Simulation summary

In the lab, V2MgO6 (C2/m) shows a formation enthalpy of -2208.3 kJ/mol (298 K). When V₂MgO₆ in I4₁22 is calculated with r2SCAN meta-GGA, the formation energy is -2.54 eV per atom.

When Eu₄N₂HCl in R3̄m is calculated with r2SCAN meta-GGA, the V/N is 19.1 Å³/atom.

When beta-Cu₂P₂O₇ is calculated with vdW-DF3-opt2, the reaction energy for O₂ evolution is 3.99 eV per molecule.

When MnSn2F6 in P21/c is calculated with GGA-PBEsol, the net magnetic moment μ is 0.00 μB per atom.

We ran r2SCAN meta-GGA on UCaBa₂O₆ in R3̄ and found that its V/N is 16.4 Å³/atom.

We ran r2SCAN meta-GGA on ReYSi in P6̄2m and found that its compression modulus is 141 GPa.

When LaC₈ in Fddd is calculated with r2SCAN meta-GGA, the V/N is 11.1 Å³/atom.

We ran r2SCAN meta-GGA on Hg₄Zr₃Sc in R3̄m and found that its formation energy is -0.27 eV per atom.

When In₂NiS₄ in P3̄m1 is calculated with r2SCAN meta-GGA, the formation energy is -0.64 eV per atom.

When BeTh₂ in I4/mcm is calculated with r2SCAN meta-GGA, the shear modulus G is 35 GPa and the elastic modulus (E) is 90 GPa.

We ran r2SCAN meta-GGA on CoMoB in Pnma and found that its formation energy is -0.38 eV per atom.

We ran r2SCAN meta-GGA on GaCoZr in P6̄2m and found that its formation energy is -0.53 eV per atom.

We ran r2SCAN meta-GGA on Mo₂MnN₃ in P6₃/mmc and found that its V/N is 10.0 Å³/atom.

When VMnGe in P-62m is calculated with r2SCAN meta-GGA, the mass per unit volume is 6.86 g/cm^3, the signed distance to the hull of all other phases (positive above) is 29 meV per atom, the atomization energy per atom is 4.20 eV per atom and the density of states at the Fermi level is 0.43 per eV per atom.

When YNa₃Br₆ in R3 is calculated with GGA-PBE, the calculated band gap is 4.41 eV.

When Sc5CAs3 in P63/mcm is calculated with r2SCAN meta-GGA (remark: the magnetic order is undecided), the site magnetic moment (max.) is 0.14 μ_B, the μ0M is 0.03 T, the Fermi-level spin polarization magnitude is 4 % and the energy advantage of parallel spin alignment over the best alternative arrangement is 1 meV per magnetic atom.